isolated neutral Cd–Pt diatomic system, spin treatment: unrestricted, state: lowest found / scalar-relativistic Hartree-Fock (remark: unlike r2SCAN's) / twice the total spin projection (2S_z) at 1.2 Å 2 / twice the total spin projection (2S_z) at 2.2 Å 2 / twice the total spin projection (2S_z) at 2.4 Å 2
isolated neutral Be–Pd diatomic system, spin treatment: unrestricted, state: lowest found / scalar-relativistic r2SCAN / twice the total spin projection (2S_z) at 0.4 Å 0.00 / twice the total spin projection (2S_z) at 0.45 Å 0.00 / twice the total spin projection (2S_z) at 0.5 Å 0.00 / twice the total spin projection (2S_z) at 0.6 Å 0.00 / twice the total spin projection (2S_z) at 0.7 Å 0.00 / twice the total spin projection (2S_z) at 0.8 Å 0.00
an isolated pair of neutral Mg and Re atoms, lowest electronic state found, spin-unrestricted / scalar-relativistic PBE0 (remark: unlike r2SCAN's) / twice the total spin projection (2S_z) at 2 Å 5
isolated neutral Te–Os diatomic system, spin treatment: unrestricted, state: lowest found / scalar-relativistic Hartree-Fock (remark: unlike r2SCAN's) / twice the total spin projection (2S_z) at 0.45 Å 2 / twice the total spin projection (2S_z) at 0.6 Å 2 / twice the total spin projection (2S_z) at 1.6 Å 2 / twice the total spin projection (2S_z) at 1.8 Å 4 / twice the total spin projection (2S_z) at 2 Å 4
isolated neutral As–Cd diatomic system, spin treatment: unrestricted, state: lowest found / scalar-relativistic r2SCAN / twice the total spin projection (2S_z) at 1.4 Å 1 / twice the total spin projection (2S_z) at 1.5 Å 1 / twice the total spin projection (2S_z) at 1.6 Å 1 / twice the total spin projection (2S_z) at 1.8 Å 1 / twice the total spin projection (2S_z) at 2 Å 1 / twice the total spin projection (2S_z) at 2.2 Å 1
isolated neutral Mn–I diatomic system, spin treatment: unrestricted, state: lowest found / scalar-relativistic r2SCAN / twice the total spin projection (2S_z) at 0.7 Å 2 / twice the total spin projection (2S_z) at 0.8 Å 0.00 / twice the total spin projection (2S_z) at 0.9 Å 0.00 / twice the total spin projection (2S_z) at 1 Å 2 / twice the total spin projection (2S_z) at 1.1 Å 2 / twice the total spin projection (2S_z) at 1.2 Å 4
an isolated pair of neutral As and Hg atoms, lowest electronic state found, spin-unrestricted / scalar-relativistic r2SCAN / twice the total spin projection (2S_z) at 1.5 Å 1 / twice the total spin projection (2S_z) at 1.6 Å 1 / twice the total spin projection (2S_z) at 1.8 Å 1 / twice the total spin projection (2S_z) at 2 Å 1 / twice the total spin projection (2S_z) at 2.2 Å 3 / twice the total spin projection (2S_z) at 2.4 Å 3
isolated neutral Mg–Ca diatomic system, spin treatment: unrestricted, state: lowest found / scalar-relativistic LDA (remark: unlike r2SCAN's) / twice the total spin projection (2S_z) at 2.6 Å 0.00 / twice the total spin projection (2S_z) at 2.8 Å 0.00
isolated neutral H–Cu diatomic system, spin treatment: unrestricted, state: lowest found / scalar-relativistic r2SCAN / twice the total spin projection (2S_z) at 0.25 Å 0.00 / twice the total spin projection (2S_z) at 0.3 Å 0.00 / twice the total spin projection (2S_z) at 0.35 Å 0.00 / twice the total spin projection (2S_z) at 0.4 Å 0.00 / twice the total spin projection (2S_z) at 0.45 Å 0.00 / twice the total spin projection (2S_z) at 0.5 Å 0.00
pair of neutral O atoms in vacuum, spin treatment: unrestricted, state: lowest found / scalar-relativistic r2SCAN (remark: spin-contaminated, so the true ground state's may differ) / twice the total spin projection (2S_z) at 0.25 Å 2
isolated neutral Ru–Rh diatomic system, spin treatment: unrestricted, state: lowest found / scalar-relativistic r2SCAN (remark: spin-contaminated, so the true ground state's may differ) / twice the total spin projection (2S_z) at 0.7 Å 3 / twice the total spin projection (2S_z) at 1 Å 1
isolated neutral Na–Ti diatomic system, spin treatment: unrestricted, state: lowest found / scalar-relativistic r2SCAN / twice the total spin projection (2S_z) at 0.125 Å 3 / twice the total spin projection (2S_z) at 0.15 Å 3 / twice the total spin projection (2S_z) at 0.2 Å 1 / twice the total spin projection (2S_z) at 0.25 Å 1 / twice the total spin projection (2S_z) at 0.3 Å 1 / twice the total spin projection (2S_z) at 0.35 Å 1
isolated neutral Cu–Y diatomic system, spin treatment: unrestricted, state: lowest found / scalar-relativistic r2SCAN / twice the total spin projection (2S_z) at 0.6 Å 4 / twice the total spin projection (2S_z) at 0.7 Å 2 / twice the total spin projection (2S_z) at 0.8 Å 2 / twice the total spin projection (2S_z) at 0.9 Å 2 / twice the total spin projection (2S_z) at 1 Å 2 / twice the total spin projection (2S_z) at 1.1 Å 2
isolated neutral Ca–Hf diatomic system, spin treatment: unrestricted, state: lowest found / scalar-relativistic Hartree-Fock (remark: unlike r2SCAN's) / twice the total spin projection (2S_z) at 0.35 Å 4 / twice the total spin projection (2S_z) at 1.1 Å 4 / twice the total spin projection (2S_z) at 2.2 Å 2 / twice the total spin projection (2S_z) at 2.4 Å 2 / twice the total spin projection (2S_z) at 2.6 Å 2 / twice the total spin projection (2S_z) at 2.8 Å 2
an isolated pair of neutral B and Ca atoms, lowest electronic state found, spin-unrestricted / scalar-relativistic r2SCAN / twice the total spin projection (2S_z) at 0.8 Å 1 / twice the total spin projection (2S_z) at 0.9 Å 1 / twice the total spin projection (2S_z) at 1 Å 1 / twice the total spin projection (2S_z) at 1.1 Å 1 / twice the total spin projection (2S_z) at 1.2 Å 1 / twice the total spin projection (2S_z) at 1.3 Å 1
isolated neutral Sr–Mo diatomic system, spin treatment: unrestricted, state: lowest found / scalar-relativistic Hartree-Fock (remark: the basis may hold a barely bound electron too tightly; unlike r2SCAN's) / twice the total spin projection (2S_z) at 0.35 Å 2
isolated neutral Zn–Tc diatomic system, spin treatment: unrestricted, state: lowest found / scalar-relativistic r2SCAN / twice the total spin projection (2S_z) at 1.3 Å 1 / twice the total spin projection (2S_z) at 1.4 Å 1 / twice the total spin projection (2S_z) at 1.5 Å 3 / twice the total spin projection (2S_z) at 1.6 Å 3 / twice the total spin projection (2S_z) at 1.8 Å 3 / twice the total spin projection (2S_z) at 2 Å 3
isolated neutral Sc–Pb diatomic system, spin treatment: unrestricted, state: lowest found / scalar-relativistic MP2 (remark: unlike r2SCAN's) / twice the total spin projection (2S_z) at 0.45 Å 1 / twice the total spin projection (2S_z) at 2.4 Å 3 / twice the total spin projection (2S_z) at 2.6 Å 3
isolated neutral Sc–Sn diatomic system, spin treatment: unrestricted, state: lowest found / scalar-relativistic MP2 (remark: unlike r2SCAN's) / twice the total spin projection (2S_z) at 2.4 Å 3
isolated neutral S–Mn diatomic system, spin treatment: unrestricted, state: lowest found / scalar-relativistic MP2 (remark: unlike r2SCAN's) / twice the total spin projection (2S_z) at 1.1 Å 1 / twice the total spin projection (2S_z) at 1.2 Å 1 / twice the total spin projection (2S_z) at 1.3 Å 1
isolated neutral P–Mn diatomic system, spin treatment: unrestricted, state: lowest found / scalar-relativistic r2SCAN / twice the total spin projection (2S_z) at 0.2 Å 2 / twice the total spin projection (2S_z) at 0.25 Å 0.00 / twice the total spin projection (2S_z) at 0.3 Å 0.00 / twice the total spin projection (2S_z) at 0.35 Å 0.00 / twice the total spin projection (2S_z) at 0.4 Å 0.00 / twice the total spin projection (2S_z) at 0.45 Å 2
isolated neutral F–Ga diatomic system, spin treatment: unrestricted, state: lowest found / scalar-relativistic LDA (remark: unlike r2SCAN's) / twice the total spin projection (2S_z) at 0.8 Å 0.00
isolated neutral Be–Ar diatomic system, spin treatment: unrestricted, state: lowest found / scalar-relativistic r2SCAN / twice the total spin projection (2S_z) at 0.7 Å 2 / twice the total spin projection (2S_z) at 0.8 Å 0.00 / twice the total spin projection (2S_z) at 0.9 Å 0.00 / twice the total spin projection (2S_z) at 1 Å 0.00 / twice the total spin projection (2S_z) at 1.1 Å 0.00 / twice the total spin projection (2S_z) at 1.2 Å 0.00
isolated neutral Cu–As diatomic system, spin treatment: unrestricted, state: lowest found / scalar-relativistic Hartree-Fock (remark: unlike r2SCAN's) / twice the total spin projection (2S_z) at 0.5 Å 4